Calculated properties

SrFeRhP2 (strontium iron rhodium phosphide) (space group I-4m2) by r2SCAN meta-GGA => formation energy -0.89 eV/atom
Rb2ThAu2Te4 (rubidium thorium gold telluride) (space group C2/m) by r2SCAN meta-GGA => volume 36.6 Å³/atom